When a (010) slab of Y₂IrNi (Amm2, No. 38) (d_slab = 7.7 Å) is calculated with r²SCAN, the WF is 3.2 eV.
When the (110) surface of TiRuRhZn (F-43m) (8.5 Å film) is calculated with HSE, the WF is 4.4 eV.
When the (110) surface of Ta3MnRu2 (P4/mmm) (8.6 Å film) is calculated with HSE, the WF is 4.7 eV.
When a (0001) film of TaNi3 (about 13 Å thick, with Cu for the outermost Ni) is calculated with vdW-DF-cx, the WF is 4.6 eV.
We ran DFT-LDA on a (100) slab of Ag₈In₃ (C2/m, No. 12) (d_slab = 9.0 Å) and found that its WF is 4.3 eV.
When a (101̄1)-oriented film of Co₂PtNi₂ (slab thickness of about 9 Å, indexed in the ordered cell, Co atoms nearest the surface replaced with Mn) is calculated with PBEsol+SOC, the WF is 4.6 eV.
When a (001)-oriented film of La₃Ga₂Ge₄ (slab thickness of about 8 Å, indexed in the ordered cell, Ga atoms nearest the surface replaced with Sn) is calculated with GGA-PBEsol, the WF is 3.9 eV.
When a (101̄1) slab of Ti₄In₃ (P6₃/m, No. 176) (d_slab = 7.8 Å) is calculated with r2SCAN+D3(BJ)-ATM, the WF is 4.0 eV.
We ran N12 on the (100) surface of TaNiGe (Pnma) (9.3 Å film) and found that its WF is 4.5 eV.
We ran GGA-PBEsol on a (010) slab of Sc₆SbSe₅ (C2/m, No. 12) (d_slab = 5.8 Å) and found that its WF is 3.0 eV.
When a (010) slab of RhAsS (Pmn2₁, No. 31) (d_slab = 9.4 Å) is calculated with r²SCAN (remark: doubtful), the WF is 4.7 eV.
When a (110) slab of Zr₂Ni₂GeSb (I4̄2d, No. 122) (d_slab = 4.2 Å) is calculated with r²SCAN, the WF is 3.9 eV.
We ran r²SCAN on the (001) surface of Ti3Rh (Cmcm) (4.4 Å film) and found that its WF is 4.0 eV.
We ran r²SCAN on a (100) slab of SrFeB (P4/nmm, No. 129) (d_slab = 5.5 Å) (remark: doubtful) and found that its WF is 3.0 eV.
We ran GGA-PBEsol on the (100) surface of Pb2SSe (Fmmm) (10.6 Å film) and found that its WF is 4.4 eV.
We ran HISS on a (101̄0) slab of Y₂ZrZn₃ (P3̄m1, No. 164) (d_slab = 16.8 Å) and found that its WF is 3.1 eV.